First-principles data

r²SCAN+U predicts that Nb6V3O11 [Cm] has a ρ of 6.34 g/cm3 and a ΔE vs. competing phases of 14 meV per atom.